| formula | system | method | remark | contribution of the assigned motion to the band [%] |
|---|---|---|---|---|
| SiO<sub>2</sub>(101) (α-cristobalite, 4.9 single silanols/nm²) | band of the Si-O stretch of OH bonded to Hf and Si (mixed with the motion of the slab's own bonds; one mode per cell) at the reacting site before the step O-HfCl3* + H2S → O-HfCl2(SH)* + HCl (earlier: HfCl4 binds at O-H and loses Cl as HCl), 1.6 nm² cell | r2SCAN+rVV10 | less sure, as it couples to atoms that were held | 67 |
| β-Si<sub>3</sub>N<sub>4</sub>(0001) with surface densities of 6.0 nm⁻² for NH<sub>2</sub> and 6.0 nm⁻² for NH | band of the skeletal bend at CH bonded to two C and Hf (the lower in wavenumber of 2 such; 2 modes per cell) at the reacting site after the step N-H* + HfCp(NMe2)3 → N-Hf(C5H5)(NMe2)2* + HNMe2, 1.5 nm² cell | r2SCAN+rVV10 | the product may have lower forms | 77 |